[MACE-MPA-0 (machine-learned potential)] Sc5Al2N7 (C2/m), neutral Sc vacancy (site 2 of 3), 42-atom cell, from the pure elements: energy of formation = 7.18 eV
[PBE] OsSi (R3), Ir substituting for Os (site 2 of 2), under +1% of biaxial strain in the (111) plane, 12.5% Ir (remark: doubtful: the moment doesn't fit the electron count, so bands are partly filled on this k-mesh): calculated largest energy gap near the Fermi level = 0.393 eV, calculated HOMO-LUMO gap = 0.000 eV [experiment: undoped OsSi (P213): band gap = 0.34 eV (direct)]
[PBEsol] Ga3PAsSb (P3m1), (11-20) surface, 4.1 Å film: ionization potential = 5.14 eV
[r²SCAN+rVV10+SOC] rhombohedral PbSrCl₄ (11-20) (R-3m, No. 166), 10.0 Å thick film (remark: doubtful: it includes the strain energy of another functional's geometry): surface formation energy = 0.32 J m⁻²